| formula | symmetry | theory | reflectance at a wavelength of 450 nm [%] | reflectance at a wavelength of 550 nm [%] | reflectance at a wavelength of 633 nm [%] | reflectance at a wavelength of 650 nm [%] |
|---|---|---|---|---|---|---|
| LiMg<sub>2</sub>Rh | Fm-3m | DFT (r2SCAN) | 54 | 67 | 70 | 70 |
| La<sub>3</sub>ZrIn<sub>12</sub> | P4/mmm | DFT (r2SCAN) | 65 | 69 | 69 | 69 |